{"formula": "As1 Ga1", "case": "Ptᵢ defect, charge +1, spin 1/2, about C1 symmetry, nucleus: Ga with 4 As at 2.44 to 2.46 Å, 2.44 Å from the atom with the most spin", "xc": "DD-PBE0 on HSE06 geometries", "remark": "the isotropic part lacks core polarization", "isotropic hf interaction constant a of ⁶⁹Ga [MHz]": -35.1, "⁶⁹Ga anisotropic hyperfine parameter b (A∥ = a + 2b) [MHz]": -1.22}
{"formula": "surface reaction CH₃CH(CH₃)OH_ads → CH₃CH(CH₂)OH_ads + H_ads on Ir(111) with 2.9 × 10¹⁴ cm⁻² of preadsorbed CH₂CHCH₂", "case": "lateral cell area: 1.03 nm²", "xc": "r²SCAN+rVV10//rev-vdW-DF2", "remark": "the same calculation in rev-vdW-DF2 missed its lab check on clean surfaces' barriers; the layer rearranges into a higher form than its reference, and a lower one may exist; any barrier to entering the layer is left out", "saddle-point energy with respect to the gaseous reactant [eV]": 0.07}